Calculated properties

harmonic transition-state theory on r²SCAN+rVV10//rev-vdW-DF2 gives the reaction Ru(CH2CHCHCH2)(PhEt)* + O* → Ru(cyclo[C(CH2CH2)CHCHCHCHCH])(CH2CHCHCH2)* + OH* on Ru(10-15) precovered with 5.9 O per nm² (1.69 nm² cell, PhEt: ethylbenzene) (remark: the same calculation in rev-vdW-DF2 missed its lab check on clean surfaces' barriers; the layer rearranges into a higher form than its reference, and a lower one may exist; the search may have missed a lower arrangement of the layer; may be too fast, as any rise to the separated fragments isn't counted; further bonds break past the saddle) a log10 of the forward rate constant in s⁻¹ at 200 °C, per site at unit coverages of -1.4, a log10 of the forward rate constant in s⁻¹ at 300 °C, per site at unit coverages of 0.8 and a log10 of the forward rate constant in s⁻¹ at 400 °C, per site at unit coverages of 2.4.
DFT-r2SCAN predicts that an O atom (bonded to 4 Zn; 3.28 Å from the defect) at an O vacancy with one H 2.4 Å away (charge -1; as H on metal; the missing O was bonded to 2 In, 1 Ga and 1 Zn; the metals nearest to the vacant site are In at 1.7 Å, Ga at 1.9 Å, Zn at 2.3 Å, In at 2.6 Å and Zn at 3.4 Å) in amorphous In-Ga-Zn oxide (In:Ga:Zn = 1:3:6) (remark: such values missed their lab check; a learned potential made the glass; it may ionize in a larger cell; metals trap two of the electrons, and in HSE06 such forms are almost never as stable as charge +1) has an electric quadrupole coupling constant C_Q of the O-17 nucleus of -1.85 MHz and an asymmetry η_Q of the quadrupole coupling tensor of 0.56.
ωB97M-V/SMD//B3LYP-D4 predicts that the intermediate in the aqueous cleavage of the Si-O bond of Si(OH)3-OSO2OH (a cluster model of SiO2 in sulfuric acid) by H2PO4⁻ (3 further explicit waters, etchant at 1 mol/L, associative path; at this point: adduct) has a Wiberg bond order between the central Si and the leaving O of 0.50, an IAO net charge q(Si) of the central atom of 1.87 e and a partial charge on the leaving oxygen from intrinsic atomic orbital analysis of -0.96 e.
rev-vdW-DF2 predicts that AlH(CH3) adsorbed on Al-terminated RuAl(100) precovered with 2.5 Me-amd per nm² (1.61 nm² cell, Me-amd: N,N'-dimethylacetamidinate) (remark: this method missed its lab check on clean surfaces) has a formation energy relative to Al(s) and CH₄(g) of 0.08 eV.
rev-vdW-DF2 gives *Si₂H₆ + *Cl → *SiH₃SiH₂ + *HCl on NiSi(010) (Ni/Si-terminated, cell axes b < a < c) (remark: the barrier may be far too high, as the path may not begin at the reactant's lowest pose) a transition-state Si–H bond length for the bond being broken of 2.09 Å, a length of the forming H-Cl bond in the transition state of 1.57 Å, an imaginary frequency of the transition state (magnitude, rigid slab) of 700 cm⁻¹, a Bader charge on the adsorbate in the transition state (net) of -0.09 e and a ΔZPE‡ (forward) of -0.11 eV.
DFT-r2SCAN gives a Ga atom (with a share of the trapped electrons; neighbours O at 1.79, 1.99 and 2.15 Å; nearest metal In at 2.63 Å; 1.9 Å from the defect) at an O vacancy holding one H (charge -1; as H on metal; the missing O was bonded to 1 In and 2 Ga; nearest metals In at 1.7 Å, Ga at 1.9 Å, Ga at 1.9 Å, Ga at 3.2 Å and Ga at 3.6 Å) in amorphous multicomponent oxide with In, Ga and Zn cations in a mole ratio of 1:4:1 (remark: a learned potential made the glass; metals trap two of the electrons, and in HSE06 such forms are almost never as stable as charge +1) a change in s-orbital occupation in the atomic sphere relative to the same atom in the defect-free structure of 0.16.
DFT-HSE06 gives N substituting for O, with H added, near the a-HfO₂/a-InGa₃Zn₂O₈ interface (d_int = 2.3 Å (in a-InGa₃Zn₂O₈, from interface #1)) (remark: one site in one model; the passivant doesn't stay bonded at the defect; its depth differs with its charge) a net magnetic moment (spin only) in charge state +6 of 0.00 Bohr magnetons.
RPBE ΔSCF on r²SCAN+rVV10 geometries gives a C atom (bonded to 3 H and C; one of 2 alike) of intact adsorbed acetone on clean (100) facet of the cubic polymorph of TaN (distorted structure) (adsorbed at a surface density of 0.65 × 10¹⁴ per cm²) (remark: its lab check passed, but had no case like this; the thin slab distorts; the surface is metastable, as it has a lower form; the slab is probably too thin, so it may be 0.4 eV off) a C 1s binding energy (referenced to the Fermi level, calibrated to one measured line) of 284.75 eV.
harmonic transition-state theory on RPBE//rev-vdW-DF2 gives the reaction Ir(MeCp)(chd)* + O* → Ir(cyclo[C(CH2)CHCHCHCH])(chd)* + OH* on Ir(100) (chd: 1,3-cyclohexadiene) (remark: an adsorbate's ring lies on the surface, and has nearly left its metal) a log10 of the forward rate constant in s⁻¹ at 200 °C, per site at unit coverages of 2.4, a log10 of the forward rate constant in s⁻¹ at 300 °C, per site at unit coverages of 4.2, a log10 of the forward rate constant in s⁻¹ at 400 °C, per site at unit coverages of 5.5 and a log10 of the reverse rate constant in s⁻¹ at 300 °C, per site at unit coverages of -4.9.
DD-PBE0 gives amorphous indium aluminum zinc oxide (In:Al:Zn = 3:1:2 in atomic ratio) with interstitial hydrogen (154-atom supercell, sample 4, E_F at the CBM, referenced to ½H₂) (remark: a learned potential made the glass; not checked against measurements) a lowest defect formation energy over all sites, charge state +1 of -0.80 eV and a defect formation energy at the lowest-energy site (q = -1, only the hydride counted for q = -1) of 0.45 eV.
RPBE//r²SCAN+rVV10 gives the etch step CH2F2(g) → CH2F (on 1 O and 1 Y) + F (on 3 Y) (CH2F2 breaking its C-F bond) on clean (111) face of Y₂O₃ in the bixbyite structure (lateral cell size: 1.94 nm²) (remark: not checked against measurements) an adsorption energy E_ads before reaction (negative = exothermic) of -0.21 eV and a ΔE_rxn from isolated reactants to product of -2.46 eV.
rev-vdW-DF2//r²SCAN+rVV10 predicts that the reaction SiH4(g) → SiH3* + H* (dissociative adsorption; SiH3 goes to the N rest atom and H to the In adatom) at an adatom and the nearest rest atom (bare In and bare N) on clean InN(000-1)-2×2 with In adatoms (1.30 nm² cell) (remark: r2SCAN+rVV10 missed its lab check on barriers) has an activation energy with respect to the adsorbed reactant of 0.00 eV, a transition state energy with respect to the isolated reactants of -0.55 eV, a reverse barrier of 2.31 eV and an energetic span of the reaction path (largest rise from any state to a later one) of 0.00 eV.
DFT-PBEsol predicts that the band of the umbrella of CH3 bonded to N (mixed with the antisymmetric deformation of CH3 bonded to N; antisymmetric deformation of CH3 bonded to Si; the higher in wavenumber of 2 such; one mode per cell) at the reacting site after the step SiMe3(NMe2) → SiMe3* + NMe2* on pristine GaN(101̄0) (slab model with a cell area of 1.0 nm²) (remark: the product may have lower forms) has a band position (harmonic approximation) of 1379 cm⁻¹.
rev-vdW-DF2 predicts that the band of the Ge-B stretch of BH2 bonded to Ge and Si (mixed with the Si-B stretch of BH2 bonded to Ge and Si; one mode per cell) at the reacting site after the step B2H6(g) → BH3* + BH3(g) (at the two atoms of one dimer (bare Si and bare Ge)) on H/Si(001)-(2×1) (fully covered apart from the reacting sites) (slab model with a cell area of 2.4 nm²) (remark: the product may have lower forms) has a band position (harmonic approximation) of 482 cm⁻¹.
r²SCAN+rVV10 predicts that an O atom (in C6H17HfN2O; bonded to H and Hf) of the adsorbed product of the step O-Hf(NEtMe)3* + H2O → O-Hf(NEtMe)2(OH)* + HNEtMe (earlier: Hf(NEtMe)4 binds at O-H and loses NEtMe as HNEtMe) on am-InGaZnO₄ with a surface OH concentration of 6.9 per nm² (adsorbed at a surface density of 0.86 × 10¹⁴ per cm²) (remark: one small patch, and a learned potential made the glass; the surface is metastable, as it has a lower form; the product may have lower forms) has a length of the O–H bond of 0.95 Å, a length of the O–Hf bond of 1.94 Å and a vertical distance above the highest heavy atom of the adsorbate-free surface of 1.2 Å.
rev-vdW-DF2 on r²SCAN+rVV10 geometries predicts that the reaction Si-O + NH3 → Si-NH2 + H-O of one molecule with one Si-O bond in amorphous TiSi2O6 (at one 1.66 Å bond picked for a low transition state, with the attacked Si bonded to 4 O, and the leaving O to 1 Si and 1 Ti at an angle of 142° to the bond) (remark: barely checked against measurements; a learned potential made the glass; other bonds change too; probably about 0.2 eV too low, to judge by coupled cluster on molecules; the search is unsure in glasses with a metal; the highest of 2 saddles; counted from a lower form of the glass) has a transition state energy E_TS (referenced to the free gas and pristine glass) of -0.14 eV.
r²SCAN + T-matrix and Boltzmann transport gives B on Hf's site in monoclinic HfO2 (P21/c) (charge +3, B relaxed off the site, like an interstitial beside a vacancy, no free-carrier scattering, 1e20 defects/cm³, averaged over directions) (remark: this method missed its lab check on dopants that give free carriers; the host's anharmonic force constants fit less well than usual) a LTC at 300 K with the defect modelled solely by its mass difference ΔM of 12.2 W/mK.
LDA on r²SCAN+rVV10 geometries gives a shorted capacitor of polar (Pca21) HfO2 (001) between Ti-ended TiN(111) electrodes (8 cation planes thick, rock-salt TiN strained to fit the film, abrupt single-domain model, polarization counted from cubic fluorite, with 1 O added for each outermost cation at its top interface, at the bottom electrode) (remark: the same calculation in r2SCAN+rVV10 missed its lab check; includes any change in the interface's bonding) a change in electron barrier height on polarisation reversal (pointing away from the electrode minus towards it) of -0.20 eV.
ωB97M-V//ωB97X-D3(BJ) gives the reactant complex of the gas-phase ligand exchange Nb((CH3)3CN)(N(CH3)2)3 + BCl3 → Nb((CH3)3CN)(N(CH3)2)2Cl + BCl2N(CH3)2 (in the singlet electronic state) (remark: not checked against measurements) a H − H(separated reactants) at 298 K of -175.0 kJ mol⁻¹.
r²SCAN+rVV10 predicts that Hf₀.₅Zr₀.₅O₂ + 12.5 at.% Al (cation basis), orthorhombic Pbca, antipolar, with 3.12% of O sites empty to balance the dopant charge (ε_xx = ε_yy = 0% referred to the polar phase's (001) plane, this phase's own lowest-energy orientation, one SQS realization, Hf₁₄Zr₁₄Al₄O₆₂) has an effective coordination number of oxygen of 3.3 and a mean bond length around O of 2.101 Å.
r²SCAN+rVV10//rev-vdW-DF2 gives the reaction MoCp2* → Mo(cyclo[CCHCHCHCH])(Cp)* + H* on Si-terminated hexagonal MoSi2(10-11) (remark: this method puts whole depositions too far uphill; the surface itself rearranges) a reaction energy E_rxn, non-interacting separate adsorbates of -0.23 eV.
HSE06 on r²SCAN geometries gives an O atom (bonded to 3 In and 1 Ga; 2.78 Å from the defect) at an O vacancy holding two H (charge +2; as one H on metal and a hydroxyl; the missing O was bonded to 2 In and 2 Ga; nearest metals Ga at 1.7 Å, In at 2.3 Å, In at 2.4 Å, Ga at 2.6 Å and In at 3.5 Å) in amorphous multicomponent oxide with In, Ga and Zn cations in a mole ratio of 3:2:1 (remark: such values missed their lab check; a learned potential made the glass) an electric quadrupole coupling constant C_Q of the O-17 nucleus of 1.47 MHz.
DFT-r2SCAN predicts that Ag migration by the interstitial mechanism in TaB2 (P6/mmm) (remark: not checked against measurements; the ideal crystal is unstable in this method) has an in-plane migration barrier, (001) plane of 3.54 eV, an upper bound on the migration barrier for three-dimensional diffusion of 4.53 eV, a dissolution energy of Ag at the rate-limiting saddle point (reference: bulk silver) of 13.08 eV, a relative energy of the true interstitial configuration, referenced to the most stable configuration with the atom on a host site of 4.38 eV and a migration barrier for purely interstitial diffusion, without occupying a host lattice site of 0.15 eV.
r²SCAN+rVV10 + harmonic transition-state theory on rescaled rev-vdW-DF2 geometries and vibrations predicts that inward diffusion of H at the Rh(100) surface (the most weakly bound atom of an adsorbed layer of 10.4 H atoms/nm² (6 per cell), with the others left on the surface, from its most stable site on the surface to that up to 2.15 Å deep, no tunneling) (remark: not checked against measurements; the saddle leads to a state with another adatom moved) has a log₁₀ rate constant (s⁻¹) at 200 °C of 0.6, a log₁₀ rate constant (s⁻¹) at 300 °C of 2.8 and a log₁₀ rate constant (s⁻¹) at 400 °C of 4.3.
collision theory for hard spheres 5 Å across gives the gas-phase ligand exchange MoH2(O)Cl2 + AlH3 → MoH3(O)Cl + AlH2Cl (remark: not checked against measurements; no saddle was found, and the real rate may be far lower; the pair may lose H2 instead; one step's saddle wasn't found in DFT; the pair may be trapped as a complex) a log10 k_∞ at 100 °C (upper limit, k_∞ in cm³ molecule⁻¹ s⁻¹) of -9.4, a log10 k_∞ at 200 °C (upper limit, k_∞ in cm³ molecule⁻¹ s⁻¹) of -9.3, a log10 k_∞ at 300 °C (upper limit, k_∞ in cm³ molecule⁻¹ s⁻¹) of -9.3 and a log10 k_∞ at 400 °C (upper limit, k_∞ in cm³ molecule⁻¹ s⁻¹) of -9.2.
r²SCAN on r²SCAN+rVV10 geometries predicts that a surface Si atom (bonded to 3 C, and to O of the adsorbate; level with the adsorbate-free surface's top heavy atom) beside reacted MeOH (split into CH3O (on Si) and H (on C)) on non-passivated (112̄0) surface of 4H-SiC (adsorbed at a surface density of 0.93 × 10¹⁴ per cm²) (remark: other products may be lower) has a Bader atomic charge q(Si) in the electronic ground state of 2.90 e and a q_Bader(Si) with the core hole (hole charge included) of 2.26 e.
RPBE//r²SCAN+rVV10 gives the removal of one surface atom as Co(g) on clean CoSi₂(111) (Si-Co-Si trilayer at the surface) after uptake of 16.4 Cl/nm² (in-plane supercell area: 1.10 nm2) (remark: not checked against measurements; a rebuilt layer, which a real surface needn't reach; an upper bound; r2SCAN+rVV10's magnetism here may be an artefact) an energy required for removal at the least strongly held site found, any ligands being taken from the surface of 5.11 eV.
HSE06 ΔSCF on r²SCAN+rVV10 geometries predicts that a Zr atom (in Cl3Zr; bonded to 3 Cl, and to Si of the surface) of the adsorbed product of the step Si-H* + ZrCl4 → Si-ZrCl3* + HCl on H/Si₀.₅Ge₀.₅(100)-(2×1) with two H per dimer, one on each atom (adsorbed at a surface density of 0.82 × 10¹⁴ per cm²) (remark: its lab check passed, but had no case like this; one random arrangement of the alloy; its calibration, in a metal, may not carry over; the product may have lower forms; less sure, as electrons probably drifted into a level that the hole pulls down; less sure for a transition metal in a compound) has an E_B(Zr 3d5/2) (adsorbate-free surface E_vac = 0, calibrated to one experimental line) of 186.20 eV.
DFT-r2SCAN predicts that an In atom (bonded to 5 O at 2.07 to 2.25 Å) in In-Ga-O in the amorphous phase (In:Ga at. ratio 2:1) (undefected host, quenched structure no. 6) (remark: such values missed their lab check, which had only other elements; a learned potential made the glass; the sign means little, as η is near 1) has a ¹¹⁵In NMR quadrupolar coupling parameter C_Q of -175 MHz and an asymmetry η_Q of the quadrupole coupling tensor of 0.93.
RPBE on r²SCAN geometries gives dissolved Co in HfB2 (P6/mmm) (rich limits set by the pure elements or spontaneous vacancies, ignoring other compounds) (remark: the same calculation in r2SCAN missed its lab check; may not be converged with the cell's size; this route is in doubt) an equilibrium E_a for Hf-vacancy-assisted diffusion from the ground-state site, Hf-rich of 11.89 eV and an equilibrium activation energy Q for diffusion via Hf vacancies in the B-rich limit, measured from its lowest-energy site of 5.87 eV.
r²SCAN ΔSCF predicts that C on N's site next to Ca on Al's site in wurtzite AlN (P63mc) (charge 0, atom: Ca with 4 N at 2.20 to 2.89 Å and 1 C at 2.22 Å, part of the defect) (remark: such values missed their lab check, which had only other elements) has a Ca 2p XPS chemical shift vs. Ca on the Al site (q = -1) of 1.12 eV, a Ca 2p BE shift due to initial-state effects, relative to the Ca-on-Al defect at q = -1 of 1.44 eV and a Ca 2p XPS shift due to final-state effects (referenced to calcium substituting for aluminum in the -1 charge state) of -0.32 eV.
DFT-HSE06 predicts that the Ga-Mg pair (Ga_Al–Mg_Al) in theta-Al₂O₃ (S = 1/2 center of charge 0 and roughly C1 symmetry, on one Al site coordinated by 4 O at 1.77 Å on average and another by 6 O at 1.93 Å on average) (remark: HSE06, which gave the structure, may spread the hole too far) has a summed spin population Σρ(Al) of -0.01 electrons, a summed spin population Σρ(Ga) of 0.00 electrons, a summed spin population Σρ(Mg) of 0.00 electrons and a summed spin population Σρ(O) of 1.02 electrons.